Calculated properties

Q: What does PBE give for Hf₂Zn in #139?
A: The unit-cell parameter a is 3.238 Å, the unit-cell parameter c is 11.33 Å, the mass per unit volume is 11.81 g/cc and the average nearest-neighbour interatomic distance is 2.915 Å.
Experiment gives it a = 3.25, c = 11.21 Å (MoSi2 type).

Task: estimate the LDA result for NaBaCeNbO₆ in #216 (remark: doubtful: it includes the strain energy of another functional's geometry).
Answer: E_f -3.16 eV atom⁻¹

Task: estimate the MACE-MPA-0 (machine-learned potential) result for HfTaNb5N7 in Cm.
Answer: shear modulus (VRH average) 83.80 GPa, polycrystalline Young's modulus (Hill) 229.8 GPa, Poisson's ratio from the Hill-averaged bulk and shear moduli 0.371, longitudinal sound velocity v_l (polycrystalline) 6.479 km/s, polycrystalline shear wave velocity 2.931 km/s and elastic-constant Debye temperature T_D 439.6 K

Task: estimate the r2SCAN result for Sc₃In₃AlN₇ in #8 (ε_biax = +3% in the (001) plane, all other strains zero).
Answer: theoretical energy gap 1.60 eV

Q: What does r2SCAN give for InGa₂P₂As in #8?
A: The E_f is -0.44 eV atom⁻¹.

Q: What does PBEsol give for Sc2Ge2O7 in Fd-3m (+0.8% biaxial strain in the (111) plane)?
A: The unit-cell parameter a is 9.653 Å, the mass per unit volume is 5.128 g/cc, the average nearest-neighbour interatomic distance is 1.939 Å, the min. Ge–1NN distance is 1.876 Å, the maximum first-shell bond length around germanium is 1.896 Å and the strain perpendicular to the (111) plane is -0.618 %.

Q: What does MACE-MPA-0 (machine-learned potential) give for Ni₆InSn in #123 (remark: without LO-TO splitting)?
A: The highest optical phonon frequency at Γ is 236 cm⁻¹.

Q: What does PW91 give for PdNiGe₂ in #26?
A: The D(E) averaged from about 0.2 eV below to about 0.2 eV above E_F is 0.258 states/eV per atom.

Q: What does TPSS give for FeCo2NiB2 in Fmm2 (-3% biaxial strain in the (100) plane)?
A: The volume is 8.4 Å3/atom.

Q: What does PBE give for Ga₂AlN₃ in #164?
A: The C33 is 532.0 GPa and the C44 is 129.2 GPa.

Task: estimate the HSE06@PBE result for In₃Ga₅Se₆S₂ in #156 (+1% equibiaxial strain in (0001)).
Answer: theoretical direct band gap 1.274 eV

Q: What does GFN1-xTB (tight binding) give for Sn₅Si₃ in #215?
A: The minimum optical phonon frequency ω_min at the Γ point (imaginary modes negative) is -25.08 cm⁻¹.